According to r2SCAN, Rb2PdRh2S4 in Fmmm has an electron density-of-states effective mass of 4.8 m0, an effective DOS Nc (T = 300 K) of 2.6e+20 cm⁻³, an energy separation to the next conduction band of the same spin of 0.02 eV, a mh* of 2.3 m0, a density-of-states mass md* for holes of 5.1 m0 and an effective density of states in the valence band at 300 K of 2.9e+20 cm⁻³.
At the r²SCAN+U level, CsCeSn2Br8 in P-1 shows an electron density-of-states effective mass of 12 m0, an effective DOS Nc (T = 300 K) of 1e+21 cm⁻³, an energy separation to the next conduction band of the same spin of 0.00 eV, a separation between Ec↑ and Ec↓ of 0.76 eV, a density-of-states mass md* for holes of 18 m0 and an effective density of states in the valence band at 300 K of 2e+21 cm⁻³.
According to r2SCAN, BaOs2O6 in P-31m has an electron density-of-states effective mass of 4.0 m0, an effective DOS Nc (T = 300 K) of 2e+20 cm⁻³, an energy separation to the next conduction band of the same spin of 0.27 eV, a mh* of 1.2 m0, a density-of-states mass md* for holes of 2.0 m0 and an effective density of states in the valence band at 300 K of 6.9e+19 cm⁻³.
According to r2SCAN, Eu(CH3ON)2(HCO2)3 in C2 has an electron density-of-states effective mass of 10 m0, an effective DOS Nc (T = 300 K) of 7.9e+20 cm⁻³, an energy separation to the next conduction band of the same spin of 4.41 eV, a separation between Ec↑ and Ec↓ of 3.87 eV, a mh* of 10 m0 and a density-of-states mass md* for holes of 8.0 m0.
According to r²SCAN+rVV10, KEu2I5 in P21/c has an electron density-of-states effective mass of 0.96 m0, an effective DOS Nc (T = 300 K) of 2.4e+19 cm⁻³, an energy separation to the next conduction band of the same spin of 0.01 eV, a separation between Ec↑ and Ec↓ of 0.42 eV, a density-of-states mass md* for holes of 33 m0 and an effective density of states in the valence band at 300 K of 4.8e+21 cm⁻³.
According to r²SCAN+rVV10, HgCd3Se4 in P-43m has an electron density-of-states effective mass of 0.062 m0, an effective DOS Nc (T = 300 K) of 3.9e+17 cm⁻³, an E_CB2 − E_CB1 of 2.62 eV, a mh* of 0.72 m0, a density-of-states mass md* for holes of 2.0 m0 and an effective density of states in the valence band at 300 K of 6.9e+19 cm⁻³.
According to r²SCAN+U, Na2AlCrO4 in P2/m has an electron density-of-states effective mass of 2.2 m0, an effective DOS Nc (T = 300 K) of 8.4e+19 cm⁻³, an energy separation to the next conduction band of the same spin of 0.42 eV, a mh* of 4.0 m0, a density-of-states mass md* for holes of 5.4 m0 and an effective density of states in the valence band at 300 K of 3.1e+20 cm⁻³.
At the r²SCAN+rVV10 level, TaP2NCl12 in C2/c shows an electron density-of-states effective mass of 3.4 m0, an effective DOS Nc (T = 300 K) of 1.6e+20 cm⁻³, an E_CB2 − E_CB1 of 0.00 eV, a mh* of 14 m0, a density-of-states mass md* for holes of 13 m0 and an effective density of states in the valence band at 300 K of 1.2e+21 cm⁻³.
At the r²SCAN+rVV10 level, Cs2LuP2S7 in C2 shows an electron density-of-states effective mass of 2.0 m0, an effective DOS Nc (T = 300 K) of 7e+19 cm⁻³, an E_CB2 − E_CB1 of 0.10 eV, a mh* of 1.5 m0, a density-of-states mass md* for holes of 2.3 m0 and an effective density of states in the valence band at 300 K of 8.7e+19 cm⁻³.
According to r²SCAN+rVV10, Cs2Rb3H5 in C2/m has an electron density-of-states effective mass of 0.84 m0, an effective DOS Nc (T = 300 K) of 1.9e+19 cm⁻³, an E_CB2 − E_CB1 of 0.67 eV, a mh* of 1.4 m0, a density-of-states mass md* for holes of 1.9 m0 and an effective density of states in the valence band at 300 K of 6.7e+19 cm⁻³.
According to r²SCAN+rVV10, CsTbGeBr6 in P312 has an electron density-of-states effective mass of 2.5 m0, an effective DOS Nc (T = 300 K) of 9.7e+19 cm⁻³, an E_CB2 − E_CB1 of 0.23 eV, a mh* of 18 m0, a density-of-states mass md* for holes of 15 m0 and an effective density of states in the valence band at 300 K of 1.4e+21 cm⁻³.
According to r2SCAN, CaZrO3 in Pbam has an electron density-of-states effective mass of 0.90 m0, an effective DOS Nc (T = 300 K) of 2.1e+19 cm⁻³, an E_CB2 − E_CB1 of 0.15 eV, a mh* of 2.6 m0, a density-of-states mass md* for holes of 3.8 m0 and an effective density of states in the valence band at 300 K of 1.8e+20 cm⁻³.